We ran harmonic transition-state theory on optB88-vdW//rev-vdW-DF2 on SiH<sub>3</sub>CH<sub>3</sub>* dissociation into CH<sub>3</sub>* and SiH<sub>3</sub>* on Ru(0001) (remark: the same calculation in rev-vdW-DF2 missed its lab check on barriers; it probably has a faster way to split; only an estimate, as no saddle converged; a reactant or product has no intact minimum) and found that its log10 of the site-normalized backward rate constant in s⁻¹ at unit coverages, 300 °C is 5.8.